First-principles data

Q: What does r2SCAN+rVV10 give for the reaction H(g) + H* → H2(g) (abstraction by a radical) at a surface Si atom on H-passivated Si(001)-(2×1) with one P atom immediately below the reaction site (2.36 nm² cell) (remark: not checked against measurements)?
A: The adsorption energy of the reactant before it reacts (negative values mean binding) is -0.03 eV, the reaction energy from separated reactants to separated products is -2.19 eV, the energy of the adsorbed products relative to the separated reactants, before desorption is -2.23 eV and the ΔE_des of the gaseous product is 0.04 eV.

Q: What does ωB97M-V with measured sublimation enthalpies give for the reaction Ir(CH2CHCHCH2)Cp(g) + 18 H2O(g) → Ir(s) + 9 CO2(g) + 47/2 H2(g) (remark: this method missed its lab check)?
A: The enthalpy change of the reaction at 298 K is 6.16 eV.

Q: What does B2GP-PLYP-D3(BJ)//ωB97X-D3(BJ) give for the gas-phase dissociative ionization e⁻ + ScI2 → ScI⁺ + I + 2 e⁻ (remark: not checked against measurements)?
A: The thermochemical threshold at 0 K is 10.13 eV.

Q: What does DD-PBE0 give for missing oxygen atom in amorphous Ga-Zn oxide with an Ga-to-Zn atomic ratio of 1:5 (mean over samples) (remark: a learned potential made the glass; not checked against measurements)?
A: The migration energy for long-range transport measured from the global-minimum site, charge state +2 is 1.54 eV.

Q: What does ωB97M(2)//PBE0-D3(BJ) give for the gas-phase reaction PdCp(allyl) + H2O → PdCp(OH) + propene (remark: not checked against measurements; the saddle lies below the separated products; the products need a change of spin; the barrier from the reactants' complex may be much higher)?
A: The HTS − ΣH(separated reactants) at 298 K, one step is 110.5 kJ mol⁻¹.

Q: What does r2SCAN with HSE06 band edges give for Ta_{Ba} in tetragonal BTO (in the growth that favours it most, with chemical potentials relative to the elements of -0.71 eV for Ta and -2.29 eV for Ba) (remark: the perfect host is probably unstable at 0 K; not checked against measurements)?
A: The E_form at the VBM (q = +3) is -6.56 eV and the formation energy (EF = Eg/2) is -1.60 eV.

Q: What does PBEsol on r2SCAN+rVV10 geometries give for the (10-10)-plane 180° domain wall of wz-Al0.833Ca0.083Hf0.083N (the zigzag inversion boundary IDB*, one random arrangement of 216 sites) (remark: not checked against measurements)?
A: The domain wall energy is 183 mJ/m² and the mean domain-wall motion barrier (rigid planar wall, one step) is 366 mJ/m².

Q: What does transition-state theory with Eckart tunneling on ωB97M-V//ωB97X-D3(BJ) give for the gas-phase reaction Zn(CH3)2 + HCl → Zn(CH3)Cl + CH4 (remark: this method missed its lab check on rates)?
A: The log10 of the reaction efficiency k/k_coll at 100 °C in the high-pressure limit is -7.9, the log10 of the reaction efficiency k/k_coll at 200 °C in the high-pressure limit is -6.9, the log10 of the reaction efficiency k/k_coll at 300 °C in the high-pressure limit is -6.3 and the log10 of the reaction efficiency k/k_coll at 400 °C in the high-pressure limit is -5.8.

Task: estimate the PBEsol on r2SCAN geometries result for the superlattice intrinsic stacking fault on (111) in scandium trialuminide (Al3Sc) [Pm-3m] (with a shift of 1/3[-1-12]) (remark: the same calculation in r2SCAN missed its lab check).
Answer: fault energy per unit area 234 mJ/m²

Q: What does r2SCAN on r2SCAN+rVV10 geometries give for 2H-WS2 (P63/mmc) with P on 1.56% of the S sites (5.7×10²⁰ cm⁻³) (bulk layered crystal, periodic array of neutral dopants, at the undoped r2SCAN+rVV10 lattice) (remark: not checked against measurements)?
A: The Δ(EV − EF) due to SOC for the undoped host with rigid bands at the same hole concentration p is -0.001 eV.

Task: estimate the CCSD(T)//PBE0-D3(BJ) result for the gas-phase reaction CdBr2 → CdBr + Br.
Answer: bond dissociation enthalpy (BDE) at 298 K 331.1 kJ mol⁻¹

Q: What does HSE06 on r2SCAN geometries give for a Zn atom (bonded to 4 O; to 5 O without the defect; 2.51 Å from the defect) at an O vacancy (charge 0; the missing O was bonded to 2 In, 1 Ga and 1 Zn; nearest metals Ga at 1.8 Å, In at 2.1 Å, In at 2.1 Å, Zn at 2.5 Å and Ga at 3.5 Å) in amorphous multicomponent oxide with In, Ga and Zn cations in a mole ratio of 5:1:3 (remark: such values missed their lab check; a learned potential made the glass)?
A: The ⁶⁷Zn quadrupole coupling constant (C_Q) is 39.8 MHz.

Q: What does transition-state theory on HSE06-D3(BJ)//r2SCAN+rVV10 give for the reaction Ru(tmm)(CO)3 → Ru(tmm)(CO)2* + CO (Ru(tmm)(CO)3 = tricarbonyl(trimethylenemethane)ruthenium) at a full inhibitor layer of HCOOH (bound by HCOOH + NH2* → CHO2* + NH3; 4.3 per nm²) on amorphous Si3N4 with 4.3 NH2 and 4.3 NH per nm² (1.16 nm² cell, gas at 10 Pa) (remark: not checked against measurements; an unconfirmed saddle; its edge-sharing tetrahedra may be unusually reactive; one patch of a glass that a learned potential made; the slab has a lower form; with estimated vibrations)?
A: The Ea(from adsorbed state, 250 °C) in the Arrhenius rate law is 1.73 eV, the log10 of the first-order rate constant for reaction of the adsorbed species, in s⁻¹, at 250 °C is -3.2, the log kb (base 10, backward reaction, s⁻¹) at 250 °C is 6.6 and the lg of the reactive collision probability at the surface at 250 °C is -15.6.

Task: estimate the ωB97M-V/SMD//B3LYP-D4 with no outer waters result for the aqueous conversion of [Ru(OH)3(H2O)3]⁺ (octahedral, triplet) to [Ru(OH)3(H2O)3]⁺ (octahedral, singlet) (remark: not checked against measurements).
Answer: change in standard Gibbs free energy at 25 °C 4.5 kJ mol⁻¹

Q: What does transition-state theory on ωB97M-V//r2SCAN+rVV10 give for the reaction O-H* + HfCl4 → O-HfCl3* + HCl at a full inhibitor layer of butylphosphonic acid (bound by BuPO3H2 + OH* → PC4H10O3* + H2O; 3.4 per nm²) on amorphous SiO2 with 4.1×10¹⁴ OH/cm² (1.45 nm² cell, gas at 10 Pa) (remark: not checked against measurements; an unconfirmed saddle; one patch of a glass that a learned potential made; the slab has a lower form; with estimated vibrations)?
A: The log10 of the first-order rate constant for reaction of the adsorbed species, in s⁻¹, at 250 °C is -10.8.

Task: estimate the r2SCAN-D4//ωB97X-D3(BJ) result for the gas-phase dissociative electron attachment e⁻ + SiCl3(NHtBu) → SiCl3 + NHtBu⁻ (remark: not checked against measurements).
Answer: thermochemical threshold at 0 K 3.49 eV